Simulation summary

V8N (P42/mnm)
functional: SOGGA
density of states within about 0.4 eV of the Fermi level: 1.055 states/eV per atom

tetragonal Al3Au4Sr2Ge (P-4m2, no. 115)
functional: HSE12s
density of states within about 0.4 eV of the Fermi level: 0.358 states/eV per atom

tetragonal PdTa5 (P4/mmm, no. 123), neutral interstitial H (H(i)), 24-atom host supercell
functional: PBEsol
density of states within about 0.4 eV of the Fermi level: 0.885 states/eV per atom

tetragonal AgTeCl5F (I4mm, no. 107)
functional: PBEsol+D3(BJ)
density of states within about 0.4 eV of the Fermi level: 0.178 states/eV per atom

Ti5Se4 (I4/m)
functional: r²SCAN+rVV10
density of states within about 0.4 eV of the Fermi level: 0.742 states/eV per atom

In3Sn5 (Pmmm)
functional: PBEsol
density of states within about 0.4 eV of the Fermi level: 0.518 states/eV per atom

rhombohedral Sn3In5Au4 (R3m, no. 160), Cd on the In site (Cd(In)) (site 1 of 5), with 20% cadmium
functional: vdW-DF-cx
density of states within about 0.4 eV of the Fermi level: 0.352 states/eV per atom

hexagonal Al5NiLa3 (P-62m, no. 189)
functional: v2-sregTM
density of states within about 0.4 eV of the Fermi level: 0.664 states/eV per atom

hexagonal Pt3Mo (P63/mmc, no. 194)
functional: r²SCAN
density of states within about 0.4 eV of the Fermi level: 0.736 states/eV per atom

cubic Sc7Y (Fm-3m, no. 225), La on the Y site (La(Y)), on 1 of 4 sublattice sites
functional: r²SCAN
density of states within about 0.4 eV of the Fermi level: 1.731 states/eV per atom

orthorhombic Ge5SiC (Imm2, no. 44), In on the Ge site (In(Ge)) (site 7 of 10), with 10% indium
functional: optPBE-vdW
remark: doubtful
density of states within about 0.4 eV of the Fermi level: 0.176 states/eV per atom

Ba2ScIrO6 (Fm-3m), neutral Sc interstitial, 30-atom cell
functional: r²SCAN
density of states within about 0.4 eV of the Fermi level: 0.181 states/eV per atom
spin polarisation near the Fermi level: -68.82 %
net spin moment of the cell: 3 μB
largest spin moment on one atom: 0.834 μB